Simulation summary

## Ba₃BiSnO₄ (Pmmn)
r²SCAN results
density: 6.67 g/cm³
energy above competing phases: 125 meV/atom
cohesive energy: 4.72 eV/atom